First-principles data

Cu₂HgGeSeS₃ (space group Cm), Ge-site Al, optimal growth conditions for forming the defect by r2SCAN with HSE06 band edges -> formation energy with Fermi level in mid gap 0.63 eV
In₃AsSe₃ (space group Cm), Se-site P, 2a site at x = 0.68, y = 0, z = 0.53, growth conditions giving the lowest defect formation energy by r2SCAN+rVV10 with HSE06 band edges (remark: further charges may be stable) -> formation energy with Fermi level in mid gap 0.87 eV
alpha-GeTe (space group R3m), Te-site S, optimal growth conditions for forming the defect by r2SCAN+rVV10 with HSE06 band edges -> formation energy with Fermi level in mid gap 0.34 eV
BaSi₇P₁₀ (space group P1), P antisite on the Si site, 1a site at x = 0.67, y = 0.38, z = 0.17, growth conditions giving the lowest defect formation energy by r2SCAN with HSE06 band edges (remark: further charges may be stable) -> formation energy with Fermi level in mid gap 0.46 eV
stannite-type CuZn₂GaSe₄, Zn monovacancy, optimal growth conditions for forming the defect by r2SCAN with HSE06 band edges (remark: further charges may be stable) -> formation energy with Fermi level in mid gap 0.59 eV
CuZn2GaS4 (space group I-42m), Cu vacancy, in the growth that favours it most by r2SCAN with HSE06 band edges -> formation energy with Fermi level in mid gap -0.21 eV
Sb₂TeSe₂ (space group R3m), Se-site N, 3a site at x = 0, y = 0, z = 0.83, growth conditions giving the lowest defect formation energy by r2SCAN+rVV10 with HSE06 band edges -> formation energy with Fermi level in mid gap 2.45 eV
CuGa₃As₂Te₂ (space group P-4m2), Te-site N, optimal growth conditions for forming the defect by r2SCAN+rVV10 with HSE06 band edges -> formation energy with Fermi level in mid gap 1.99 eV